Calculated properties

Formula	Symmetry	Functional	Result
HfK2TeO6	Fm-3m	DFT-r2SCAN	atomic volume 12.8 Å³ per atom
Ta3In2S6	R32	DFT-r2SCAN	partial DOS of In 5s states at EF per eV and In atom 0.021; partial DOS of In 5p states at EF per eV and In atom 0.057; partial DOS of Ta 5d states at EF per eV and Ta atom 0.66; partial DOS of S 3p states at EF per eV and S atom 0.066
In2Ni9Gd	P4/mbm	DFT-r2SCAN	K0 155 GPa
C15H14BrN3O4	P2_1	r2SCAN+rVV10	avg. Bader vol. (C) 9.5 Å3; avg. Bader vol. (H) 5.6 Å3; avg. Bader vol. (O) 15.9 Å3; avg. Bader vol. (N) 10.8 Å3; avg. Bader vol. (Br) 41.2 Å3
CeGd3N4	P2/c	DFT-r2SCAN	formation energy -1.76 eV atom⁻¹
LiZrNiAl	F-43m	DFT-r2SCAN	energy above the convex hull 0.0 meV per atom; cohesive energy Ec 4.40 eV atom⁻¹; density ρ 5.31 g/cm3
C18H15CrNO3	P-1	r2SCAN+rVV10	energy above the convex hull 273 meV per atom; cohesive energy Ec 5.16 eV atom⁻¹; density ρ 1.53 g/cm3
Ni3Sr2Ge2	Pmma	DFT-r2SCAN	formation energy -0.43 eV atom⁻¹
C14H10	P2_1	r2SCAN+rVV10	avg. Bader vol. (C) 11.1 Å3; avg. Bader vol. (H) 6.6 Å3
Ba2AlUS6	Fm-3m	DFT-r2SCAN	atomic volume 24.5 Å³ per atom
PaCaNaO4	Imma	DFT-r2SCAN	Ca quadrupolar coupling constant CQ (absolute value) 2.87 MHz; highest NQR transition frequency for Ca 0.552 MHz; principal EFG component Vzz at the Pa site -60.3 ×10²¹ V/m²; Pa-site field-gradient asymmetry parameter 0.81
marcasite-type RuSb2	Pnnm	DFT-r2SCAN	energy spacing of the two uppermost valence bands 0.00 eV